cubic ScHfIrRh (space group F-43m), nickel-on-rhodium substitution, 1 in every 8 substituted | hybrid DFT (HSE06) | substitution energy 1.1 eV
Ruddlesden-Popper Sr2TiO4 (space group I4/mmm), tungsten-on-titanium substitution, 1 in every 9 substituted | DFT (LDA) (remark: doubtful: it includes the strain energy of another functional's geometry) | substitution energy 3.6 eV
A15 Nb3Si (space group Pm-3n), Cu substituting for Nb, 1 in 24 | DFT (PBEsol) | substitution energy 0.6 eV
trigonal Ti2C (space group R-3m), fluorine-on-carbon substitution, 1 in every 12 substituted | DFT (PBEsol) (remark: doubtful: it relaxed to a cell whose proportions differ from the given one's by over 8%) | substitution energy -1.1 eV
hexagonal Ti2MoAlC2 (space group P6_3mc), indium-on-aluminum substitution, 1 in every 8 substituted | DFT (r2SCAN) | substitution energy 0.4 eV
Rh2ZnSn4 (space group R-3m), Ag substituting for Zn, 1 in 4 | AM05 (remark: doubtful: it includes the strain energy of another functional's geometry) | substitution energy 0.2 eV
BaPdN (space group P42/mmc), C substituting for N, 1 in 8 | DFT (r2SCAN) | substitution energy 1.4 eV
2H-TaSe2 (space group P6_3/mmc), gallium-on-tantalum substitution, 1 in every 8 substituted | r2SCAN+D3(BJ) | substitution energy 3.0 eV
trigonal Ti4CuAl5 (space group P3m1), cadmium-on-aluminum substitution (site 4 of 5), 1 in every 20 substituted | BEEF-vdW | substitution energy 1.0 eV
cubic Ni3AuC (space group Pm-3m), gallium-on-gold substitution, 1 in every 8 substituted | DFT (r2SCAN) (remark: doubtful: it includes the strain energy of another functional's geometry) | substitution energy -1.4 eV
cubic HfAg3S4 (space group P-43m), scandium-on-hafnium substitution, 1 in every 4 substituted | MACE-MPA-0 (machine-learned potential) | substitution energy 0.9 eV
monoclinic LaSe2 (space group C2/m), sulfur-on-selenium substitution (next to 4 La and 1 Se), 1 in every 16 substituted | r2SCAN+D3(BJ)-ATM (remark: doubtful: it includes the strain energy of another functional's geometry) | substitution energy -0.4 eV